Crystal	Symmetry	System	Functional	Result
Rh2Co3	R-3m	(10-11) surface, 4.5 Å film	r2SCAN	mean distance to the closest neighbouring atom 2.415 Å; film thickness (nucleus to nucleus) 3.745 Å; minimum atomic pair distance r_min 2.371 Å
Co2Zr3Ge4	C2/m	-	r2SCAN+rVV10	density of states N(E) averaged over approximately EF ± 0.4 eV 0.580 states/eV per atom
AgAlCdTe3	Cm	-	vdW-DF2	conduction-band effective mass 0.07 m₀
CaIrGaAl	R3m	(11-20) surface, 17.1 Å film	PBEsol	density of states N(E) averaged over approximately EF ± 0.2 eV 0.533 states/eV per atom